SrPtIn in P213, cubic, (001) surface plane, 3.5 Å thick film by HISS (remark: doubtful: it includes the strain energy of another functional's geometry) -> surface energy γ 0.79 J m⁻²